{"formula": "nitrogen on the oxygen site near the interface of a-HfO2 on a-In2O3", "case": "d_int = 2.3 Å (in a-In2O3, from interface #1)", "xc": "HISS", "remark": "one site in one model; shallow levels aren't counted; includes a wider rearrangement of the stack; its depth differs with its charge", "lowest-formation-energy charge state with the Fermi level at the valence band edge of amorphous In2O3 [e]": 7, "q(EF = E_CBM), a-In2O3 [e]": -1}